DFT results

With r²SCAN+rVV10 shifted to the HSE06 gap, we obtain for C₁₃H₁₆O₄S₂ (P2₁, No. 4) an onset of direct absorption at 1 per μm of 5.37 eV, a calculated onset above band gap of 0.01 eV, an onset of direct absorption at 10 per μm of 5.37 eV, a direct absorption at 589 nm of 0.00 per μm and an efficiency of an ideal solar cell 0.5 μm thick by direct absorption of 0.0 %.